First-principles data

At the LAK on r2SCAN geometries level, Ga-site-doped GaP (F-43m) with 3.9×10²⁰ Sn atoms per cm³ (1.56% of that sublattice) (periodic array of neutral dopants, at the undoped r2SCAN lattice, no spin-orbit coupling) (remark: the same calculation in HSE06 missed its lab check) shows a calculated change in the band gap (undoped host with as many electrons in jellium) of 0.001 eV.

At the HSE06 on r2SCAN geometries level, wurtzite CdS (P6₃mc) with an Al-for-Cd substitution of 6.25%, 1.2×10²¹ per cm³ (periodic array of neutral dopants, at the undoped r2SCAN+rVV10 lattice, no spin-orbit coupling) (remark: this method missed its lab check) shows a calculated change in the band gap (undoped host with as many electrons in jellium) of -0.145 eV, a rise of the absorption edge (undoped host with as many electrons in jellium) of 1.536 eV, an optical effective mass (undoped host with as many electrons in jellium) of 0.469 m_e and a unscreened plasma energy (undoped host with as many electrons in jellium) of 1.92 eV.